Crystal  Symmetry  Functional  Theoretical energy gap [eV]
Li3NbS4  P-43m, cubic  r2SCAN  3.12